Computed values

Within DFT-r2SCAN, 1T-titanium(IV) selenide is found to have a density of states N(E) averaged over approximately EF ± 0.4 eV of 0.282 states/eV per atom.
NbW3S8 (Cm) was studied in PBE+D3(BJ), where its E_form equals -1.00 eV atom⁻¹.
A neutral nitrogen-on-carbon antisite defect in Zr4C3N (Pm-3m) (32-atom simulation cell) was studied in DFT-PBEsol, where its average outward relaxation of the first-neighbor shell around the defect equals 0.005 Å and its max. displacement of host atoms equals 0.011 Å.
Within DFT-PBE, Ta3Nb3CN5 (Pm) is found to have a calculated E_gap of 0.00 eV.
Within DFT (LDA), MgCdZn2O4 (P3m1) is found to have a c13 of 104.5 GPa, a c33 of 215.8 GPa and a c44 of 21.85 GPa.
a 4H-germanium(0001) slab (P63/mmc) (slab thickness 13.4 Å, H-passivated) was studied in MS2 (remark: doubtful: it includes the strain energy of another functional's geometry), where its surface energy referenced to the bulk and molecular H2 equals 0.223 J m-2.
Ca4SiI3Br (P-43m) was studied in DFT (LDA), where its average volume per atom equals 37.7 Å³/atom.
CdZnS2 (P-4m2) was studied in DFT-PBEsol, where its cell length a equals 3.934 Å and its lattice parameter c equals 5.662 Å.
The (110) surface of zinc-blende CdSe (F-43m) (12.9 Å film) was studied in PBE+D3(BJ), where its calculated E_gap equals 1.18 eV. In experiments on bulk CdSe (zincblende, F-43m), the band gap is 1.7 eV (300 K).
Within DFT-PBE, Cr8CN3 (C222) is found to have an average volume per atom of 9.7 Å³/atom.
Within DFT-PBE, a CoNiGeSi(010) slab (Pmn21) (10.7 Å thin film) is found to have a WF of 4.69 eV.
Within DFT-PBE, a neutral O vacancy in Cu2O (Pn-3m) (48-atom cell) is found to have an average outward relaxation of the first-neighbor shell around the defect of -0.329 Å and a max. displacement of host atoms of 0.329 Å.